First-principles data

| Crystal | Space group | System | Theory | Remark | Result |
|---|---|---|---|---|---|
| YCuSTe | #166 | Ag-for-Cu substitution, 12.5% Ag | HSE06 | - | calculated largest gap near EF 2.009 eV; calculated energy gap between occupied and unoccupied states 2.009 eV |
| IrIn2BiO8(010) surface | #65 | 10.4 Å film | HSE06 | not the ground state | maximum spin magnetic moment on a single atom 0.988 μ_B |
| TiVMo2N4 | #156 | Sn-for-vanadium substitution, 1 in 4 | MACE-MPA-0 (machine-learned potential) | - | energy of substitution 4.8 eV |
| C15 TaV2 | #227 | Cd-for-vanadium substitution, 1 in 16 | LDA | - | near-Fermi-level density of states (DOS, window half-width ≈ 0.4 eV) 0.969 states/eV per atom |